According to DFT-PBEsol, cubic ordered Sn0.5Si0.5O2 in F-43m has a Poisson's ratio (Hill average) of 0.405, a longitudinal speed of sound in a polycrystal of 7.305 km/s, a transverse speed of sound in a polycrystal of 2.920 km/s and an elastic Debye temperature of 349.3 K.
At the PET-OMat-S (machine-learned potential) level, Hf6AlSn in Pm-3 shows a Poisson's ratio (Hill average) of 0.309, a longitudinal speed of sound in a polycrystal of 3.755 km/s, a transverse speed of sound in a polycrystal of 1.972 km/s and an elastic Debye temperature of 237.1 K.